| Formula | Space group | Theory | Superconducting critical temperature T_c (anisotropic Migdal–Eliashberg) [K] |
|---|---|---|---|
| LaTcRuSi2 | I-4m2 | anisotropic Eliashberg theory in PBEsol | 0.9 |